Simulation summary

DFT (LDA) run on CoCuTi2 (space group No. 123), -0.5% biaxial strain in the (100) plane finished: computed VBM–CBM gap = 0.00 eV
DFT-r2SCAN run on Pb2ZrHfO6 (space group Pmm2), +1% biaxial strain in the (001) plane finished: computed VBM–CBM gap = 2.63 eV
r2SCAN+rVV10 run on B1 CdS finished: bulk elastic modulus = 86 GPa [observed: CdS (wurtzite, P63mc): bulk modulus = 62 GPa (298 K)]
PW91 run on CGe2Si3 (space group No. 44), -2% uniaxial strain along [010] finished: computed VBM–CBM gap = 0.00 eV